At the HSE06 hybrid DFT level, Ge on Zr's site next to Ta on Zr's site in monoclinic ZrO2 (P21/c) (charge 0, spin 1/2, about C1 symmetry, nucleus: Ta with 7 O at 1.96 to 2.25 Å, part of the defect, 3.89 Å from the atom with the most spin) (remark: transition-metal guests' couplings missed their lab check; this charge is never the stable one; the PAW potential made test molecules' isotropic parts too large; the isotropic part lacks core polarization; in a test radical the isotropic part was over 25% off the all-electron value) shows a smallest-magnitude principal value of the ¹⁸¹Ta hyperfine coupling tensor of -8.96 MHz, a ¹⁸¹Ta hyperfine matrix eigenvalue with the middle absolute value of -10.9 MHz and a ¹⁸¹Ta hyperfine tensor principal value of largest magnitude of -11.4 MHz.